According to optB88-vdW//rev-vdW-DF2, the decomposition of surface-bound MoO₂F₂ to surface-bound MoOF₂ and O on Mo(110) with 10.7 coadsorbed H atoms per nm² (supercell area of 1.12 nm²) (remark: the same calculation in rev-vdW-DF2 missed its lab check on clean surfaces' barriers; only an estimate, as no saddle converged) has an intrinsic activation energy of the surface step, from the adsorbed reactant of 0.37 eV and an ETS − E(gas-phase reactant) of -3.18 eV. At the optB88-vdW//rev-vdW-DF2 level, the dissociation of adsorbed CH₂CHCHCH₂O into adsorbed CH₂CHCCH₂O and H on Ru(10-11) (remark: the same calculation in rev-vdW-DF2 missed its lab check) shows an intrinsic activation energy of the surface step, from the adsorbed reactant of 0.19 eV.